With r2SCAN molecular dynamics, we obtain for one impact of a neutral 50 eV Ar atom on amorphous Al₂O₃ bearing F, in a rearranged configuration (at normal incidence onto a 0 K slab, aimed 0.1 Å from the highest Al, flight line 0.84 Å from F (height 1.3 Å above the top) and 0.10 Å from Al (at the top)) (remark: one trajectory, not a mean; a learned potential made the glass) a maximum recoil energy of any F target atom of 20.90 eV.